DFT results

Within r²SCAN, La$_{3}$AlSe$_{6}$ (#36) is found to have a formation energy per atom of -2.03 eV/atom. BaMgO$_{2}$ (#63) was studied in HSE, where its theoretical smallest valence-to-conduction band separation at the same k-point equals 4.81 eV and its theoretical band-gap energy (incl. SOC) equals 4.68 eV. MgInGaO$_{4}$(100) surface (#74) was studied in r²SCAN, where its E$_{surf}$ equals 1.50 J m-2. Within G0W0@r²SCAN (with r²SCAN's spin-orbit coupling added), CsAuTe (#51) is found to have a theoretical min. direct gap (G0W0, incl. SOC) of 2.27 eV and a theoretical G₀W₀+SOC gap difference E$_{g}$(direct) − E$_{g}$(fundamental) of 0.00 eV.